Calculated properties

compound, space group, system, theory, work function [eV]
TiCrAs2, P-3m1, (01-12) surface, r²SCAN, 4.42